r2SCAN run on A15 Nb3Sn (space group Pm-3n), Sb substituting for Nb, 1 in 24 finished: cell length a = 5.321 Å, mean dopant–neighbour distance over the 14 closest atoms = 3.154 Å, change in average atomic volume = 0.932 %
HSE06 run on Ag9Cu (space group P2/m) finished: density of states N(E) averaged over approximately EF ± 0.4 eV = 0.221 states/eV per atom
r2SCAN+rVV10 run on rutile-type ruthenium oxide, Ru-site Mn, 1 in 8 (remark: doubtful: the cells may be in different spin or electronic states, so their differences needn't come from the stated change) finished: ΔE_sub = -2.67 eV
HSE06 run on GaRbSbH (space group P3m1) finished: me* = 0.09 m_0
r2SCAN run on SnPb₂SSe₂ (space group P-3m1), Sn-site Ag, 1 in 4 finished: calculated energy separation between the highest filled and lowest empty states = 0.000 eV
r2SCAN run on Al₅CuHf (space group P4/mmm), Cu-site Mn, 1 in 4 finished: ΔE_sub = -0.82 eV
LAK run on Sn₄PbSe₅ (space group C2/m), (100) slab, 6.1 Å film (remark: doubtful: the cells may differ in a second way, such as a distortion that only some of them made, so their differences needn't come from the stated change) finished: EA = 3.93 eV
LDA run on disodium hexachloropalladate (space group R-3), 2D slab, 1 layer (remark: doubtful: it includes the strain energy of another functional's geometry) finished: enthalpy of formation = -1.24 eV per atom
r2SCAN run on Ge₇Si (space group Pm) finished: cell length a = 6.873 Å, unit-cell parameter b = 3.976 Å, c = 13.12 Å
PBEsol run on GaAlPAs (space group P3m1), (11-20) surface, 5.9 Å film finished: surface formation energy = 0.80 J/m^2
optB88-vdW run on Pt₅S₈Se₂ (space group P-3m1), S-site Sb (site 1 of 4), 1 in 24 finished: calculated energy separation between the highest filled and lowest empty states = 0.000 eV
r2SCAN run on VMg₂O₄ (space group Fd-3m), Mg-site Cr, 1 in 16 finished: spin polarization near the Fermi level = 100 %, total magnetic moment per cell = 12 μ_B, largest single-site spin moment (m_max) = 2.673 μ_B
r2SCAN run on ruthenium monoboride (space group Immm), (100) slab, 5.8 Å film finished: surface formation energy = 2.73 J/m^2
PBEsol run on Al₃Cu₂NiY₃ (space group P-62m) finished: enthalpy of formation = -0.52 eV per atom
mBEEF run on AgCuAl3 (space group I4mm), (110) surface, 7.9 Å film finished: density of states N(E) averaged over approximately EF ± 0.2 eV = 0.431 states/eV per atom
v2-sregTM run on Cu₃SbSe₄ (space group I-42m), Sb-site Re, 1 in 4 finished: density of states N(E) averaged over approximately EF ± 0.4 eV = 0.360 states/eV per atom